Computed values

compound & space group & case & functional & remark & result \\
\hline
intragranular diffusion of S in bulk Ir & - & - & r2SCAN & this method missed its lab check & activation energy including any defect formation 2.72 eV \\
gaseous Fe(CO)5⁻ & - & doublet, in loosely held pieces, anion of: pentacarbonyliron & ωB97X-D3(BJ) & - & shortest Fe-C distance 1.769 Å \\
reaction Ru(CH2CHCHCH2)(PhEt)* → Ru(PhEt)* + CH2CHCHCH2* on Ru(10-15) precovered with 1.2 PhEt per nm² & - & 1.69 nm² cell, PhEt: ethylbenzene & harmonic transition-state theory on RPBE//rev-vdW-DF2 & the barrier may be too high, as the path starts above the reactants' lowest state; the saddle has no imaginary mode on a rigid slab; may be too fast, as any rise to the separated fragments isn't counted & log10 of the reaction probability per collision from the gas (300 °C, if the layer doesn't block it) 0.0 \\
AlN & - & palladium dopant on an aluminum site, -1 charge state, spin-1, near-Cs symmetry & DD-PBE0 on HSE06 geometries & - & net spin on all the Al atoms 0.07 electrons; net spin on all the N atoms 0.77 electrons; net spin on all the Pd atoms 1.16 electrons \\
hexagonal WC & P$\bar{6}$m2, no. 187 & WC-type, equibiaxial tensile strain in the (10$\bar{1}$0) plane, relaxed along the plane normal & r2SCAN & past the first instability in r2SCAN & lowest phonon frequency (over a small supercell's wavevectors without the translations, negative if imaginary, at 12% biaxial strain) 2.93 THz; lowest phonon frequency (over a small supercell's wavevectors without the translations, negative if imaginary, at 14% biaxial strain) -4.02 THz \\
Mo3Si & Pm-3n & Hf migration by the vacancy mechanism, on Mo's site, paired with a vacancy of Mo & RPBE on r²SCAN geometries & not checked against measurements & solute-vacancy binding energy (positive if they attract) 0.56 eV \\
hexagonal La$_{2}$O$_{3}$ & P$\bar{3}$m1, no. 164 & pair made of a fluorine dopant on an oxygen site and a zirconium dopant on a lanthanum site, charge +1, spin 1/2, on the O site with 6 La at a mean 2.73 Å, about C1 symmetry, nucleus: O with 1 Zr at 2.14 Å and 3 La at 2.31 to 2.37 Å, 2.14 Å from the atom with the most spin & r²SCAN on HSE06 geometries & the sign means little, as η is near 1 & quadrupole coupling eQVzz/h of ¹⁷O 1.06 MHz \\
one-layer AgAlP$_{2}$S$_{6}$ sheet adopting the CuInP$_{2}$S$_{6}$ structure & - & relaxed from a polar starting point, upward polarization & PBEsol & the same calculation in r2SCAN+rVV10 missed its lab check; it has no polar well & height of the mobile cation above the layer's middle 0.000 Å \\